r2SCAN+rVV10 run on amorphous Si3N4 with 4.3 NH2 and 4.3 NH per nm², (1,3-cyclohexadiene)(p-cymene)ruthenium adsorbed on a full inhibitor layer of acetic acid (bound by AcOH + NH2* → C2H3O2* + NH3; 4.3 per nm²), less one molecule per cell,, 1.16 nm² cell (remark: not checked against measurements; one patch of a glass that a learned potential made; the slab has a lower form) finished: molecular adsorption energy (negative if bound) = -1.07 eV
rev-vdW-DF2//r2SCAN+rVV10 run on amorphous SiO2 surface bearing 4.1 OH groups per nm², HfCl4 adsorbed on a full inhibitor layer of (dimethylamino)trimethylsilane (bound by SiMe3(NMe2) + H* → SiC3H9* + C2H7N; 2.8 per nm²), 1.45 nm² surface unit cell (remark: not checked against measurements; one patch of a glass that a learned potential made; the slab has a lower form) finished: molecular adsorption energy (negative if bound) = -0.39 eV
optB88-vdW//r2SCAN+rVV10 run on amorphous HfO2 surface bearing 6.7 OH groups per nm², diethyl disulfide adsorbed, 1.19 nm² surface unit cell (remark: not checked against measurements; one patch of a glass that a learned potential made) finished: molecular adsorption energy (negative if bound) = -1.35 eV
optB88-vdW//r2SCAN+rVV10 run on pristine W(110), Mo(CO)6 adsorbed on a full inhibitor layer of benzaldehyde (bound by benzaldehyde → C7H5O* + ½ H2; 2.0 per nm²), 1.48 nm² surface unit cell (remark: not checked against measurements) finished: molecular adsorption energy (negative if bound) = -0.50 eV
r2SCAN+rVV10 run on pristine Mo(110), bis(ethylcyclopentadienyl)ruthenium adsorbed on a full inhibitor layer of butanethiol (bound by BuSH → C4H9S* + ½ H2; 5.9 per nm²), 1.54 nm² surface unit cell (remark: not checked against measurements) finished: molecular adsorption energy (negative if bound) = -0.52 eV
RPBE//r2SCAN+rVV10 run on pristine Ta(110), MoCl5 adsorbed, 1.23 nm² surface unit cell (remark: not checked against measurements; a lower, reacted state exists) finished: molecular adsorption energy (negative if bound) = -5.58 eV
r2SCAN+rVV10 run on bare TiN(100) surface, tetrakis(dimethylamido)hafnium adsorbed on a full inhibitor layer of butanal (bound by butanal → C4H7O* + ½ H2; 5.6 per nm²), 1.78 nm² surface unit cell (remark: not checked against measurements) finished: molecular adsorption energy (negative if bound) = -0.67 eV
optB88-vdW//r2SCAN+rVV10 run on amorphous Al2O3 surface bearing 7.2 OH groups per nm², MoOF4 adsorbed on a full inhibitor layer of bis(dimethylamino)dimethylsilane (bound by SiMe2(NMe2)2 + H* → SiC4H12N* + C2H7N; 1.8 per nm²), 1.11 nm² surface unit cell (remark: not checked against measurements; includes a rearrangement of the surface; one patch of a glass that a learned potential made; the slab has a lower form) finished: molecular adsorption energy (negative if bound) = -1.34 eV
ωB97M-V//r2SCAN+rVV10 run on a-Ta2O5 slab with 4.7 OH per nm² following the reaction MoCl5 → MoCl4(ads) + Cl(ads) (one O migrates from the surface onto Mo during relaxation of the product), H2 adsorbed, 1.27 nm² surface unit cell (remark: not checked against measurements; one patch of a glass that a learned potential made; the precursor's own reaction is doubtful; the reference surface relaxed to a lower form; the slab has a lower form) finished: molecular adsorption energy (negative if bound) = -0.12 eV
optB88-vdW//r2SCAN+rVV10 run on pristine Cu(111), bis(ethylcyclopentadienyl)ruthenium adsorbed on a full inhibitor layer of ethanol (bound by EtOH → C2H5O* + ½ H2; 4.7 per nm²), less one molecule per cell,, 1.48 nm² surface unit cell (remark: not checked against measurements) finished: molecular adsorption energy (negative if bound) = -0.93 eV
optB88-vdW//r2SCAN+rVV10 run on hydroxylated rutile SnO2(110), with 4.7 terminal OH and 4.7 bridging OH per nm², butanethiol adsorbed, 1.29 nm² surface unit cell (remark: not checked against measurements; sensitive to the slab's thickness) finished: molecular adsorption energy (negative if bound) = -0.80 eV
r2SCAN+rVV10 run on Cu2O(100) with 5.6 bridging OH per 100 Å² (model for the native oxide on copper), (dimethylamino)trimethylsilane adsorbed, 1.43 nm² surface unit cell (remark: not checked against measurements) finished: molecular adsorption energy (negative if bound) = -0.97 eV